## ZrNb2Si2C5 [P3m1], Ge substituting for C (next to 3 Nb and 1 Si), 1 in 20
SCAN results
density of states within about 0.4 eV of the Fermi energy: 0.249 states/eV per atom

## MgPt2Si2 [C2/m], neutral Pt vacancy, 30-atom cell
r2SCAN results
density of states within about 0.4 eV of the Fermi energy: 0.275 states/eV per atom

## Sc4Pt2PdAg [R-3m]
r2SCAN+rVV10 results
density of states within about 0.4 eV of the Fermi energy: 0.633 states/eV per atom

## HfZr3TiN5 [I4mm], O substituting for N (next to 1 Hf, 1 Ti and 4 Zr), 10% O
HSE06 results
density of states within about 0.4 eV of the Fermi energy: 0.305 states/eV per atom

## NbFe<sub>8</sub>Al<sub>3</sub> [P3m1], Pb-for-Al substitution (next to 3 Al, 12 Fe and 1 Nb), 1 out of 9
TM results
density of states within about 0.4 eV of the Fermi energy: 0.803 states/eV per atom
degree of spin polarisation around E<sub>F</sub>: -1.09 %
M<sub>tot</sub> per cell: 44.04 Bohr magnetons
maximum site-projected spin moment: 2.088 Bohr magnetons

## Pd<sub>7</sub>Al<sub>3</sub> [P-1]
r2SCAN results
density of states within about 0.4 eV of the Fermi energy: 0.293 states/eV per atom

## BaLaTe<sub>2</sub> [P4/mmm], S-for-Te substitution (next to 4 Ba and 2 La), 1 out of 16
LDA results
density of states within about 0.4 eV of the Fermi energy: 0.611 states/eV per atom

## Mg<sub>15</sub>Bi [P-6m2], Mn-for-Mg substitution (site 2 of 5), 1 out of 30
AM05+SOC results
density of states within about 0.4 eV of the Fermi energy: 0.469 states/eV per atom
M<sub>tot</sub> per cell: 3.435 Bohr magnetons
maximum site-projected spin moment: 3.667 Bohr magnetons
max. abs. orbital moment on a single atom: 0.013 Bohr magnetons

## HfRuCoAl [F-43m], Sn-for-Al substitution, 1 out of 8
MS-PBEl results
density of states within about 0.4 eV of the Fermi energy: 0.399 states/eV per atom

## Ba<sub>4</sub>O<sub>3</sub> [R-3m], K-for-Ba substitution (3-fold site), 1 out of 16
PBEsol results
density of states within about 0.4 eV of the Fermi energy: 0.353 states/eV per atom

## Y<sub>4</sub>ZnGa<sub>3</sub> [Pmm2], Si-for-Ga substitution (site 3 of 3), 1 out of 12
PBEsol results
density of states within about 0.4 eV of the Fermi energy: 0.959 states/eV per atom

## HfTi2AlN [Cmcm], neutral Hf vacancy, 30-atom cell
PBEsol results
density of states within about 0.4 eV of the Fermi energy: 0.667 states/eV per atom

## Nb<sub>6</sub>RuAu [Pm-3], Co-for-Ru substitution, 1 out of 4
PBEsol results
density of states within about 0.4 eV of the Fermi energy: 0.895 states/eV per atom

## CrAl<sub>12</sub> [Im-3]
PBEsol results
density of states within about 0.4 eV of the Fermi energy: 0.401 states/eV per atom
arithmetic mean of the Voigt and Reuss shear moduli: 59.70 GPa
VRH Young's modulus: 147.9 GPa
single-crystal elastic constant C11: 174.5 GPa
single-crystal elastic constant C12: 54.31 GPa
single-crystal elastic constant C44: 59.44 GPa

## La2Pt4NiGa3 [P-4m2], neutral Ni-on-Pt antisite (site 3 of 3), 30-atom cell
HISS results
density of states within about 0.4 eV of the Fermi energy: 0.389 states/eV per atom

## Ni3In [P63/mmc], Y substituting for In, 1 in 6
PBEsol results
density of states within about 0.4 eV of the Fermi energy: 1.143 states/eV per atom
M<sub>tot</sub> per cell: 2.465 Bohr magnetons
maximum site-projected spin moment: 0.164 Bohr magnetons

## YbIr2 [Fd-3m], neutral Yb-on-Ir antisite, 24-atom cell
r2SCAN-L results
density of states within about 0.4 eV of the Fermi energy: 0.680 states/eV per atom

## MgCo<sub>6</sub>AsP<sub>3</sub> [P-6m2], Ir-for-Co substitution (4-fold site), 1 out of 18
HSE12 results
density of states within about 0.4 eV of the Fermi energy: 0.251 states/eV per atom

## WPt<sub>8</sub> [I4/mmm], Ag-for-Pt substitution (next to 10 Pt and 2 W), 1 out of 24
r2SCAN results
density of states within about 0.4 eV of the Fermi energy: 0.729 states/eV per atom

## Zr<sub>5</sub>N<sub>2</sub> [P-1], neutral Zr monovacancy (site 1 of 3), cell size N<sub>atoms</sub> = 28
r2SCAN results
density of states within about 0.4 eV of the Fermi energy: 0.723 states/eV per atom

## IrGe<sub>2</sub> [Fm-3m]
HSE06 results
density of states within about 0.4 eV of the Fermi energy: 0.365 states/eV per atom

## La2Pt3NiIn2 [P3m1], neutral Ni-on-Pt antisite (next to 3 In, 4 La, 1 Ni and 3 Pt), 32-atom cell
HSE06 results
density of states within about 0.4 eV of the Fermi energy: 0.428 states/eV per atom

## MAX-phase Mo<sub>2</sub>GaC, Cd-for-Ga substitution, 1 out of 8
r2SCAN+D3(BJ) results
density of states within about 0.4 eV of the Fermi energy: 0.531 states/eV per atom

## L12 ZnPt<sub>3</sub> [Pm-3m]
r2SCAN results
density of states within about 0.4 eV of the Fermi energy: 0.741 states/eV per atom
single-crystal elastic constant C11: 301.7 GPa
single-crystal elastic constant C12: 202.8 GPa
single-crystal elastic constant C44: 102.6 GPa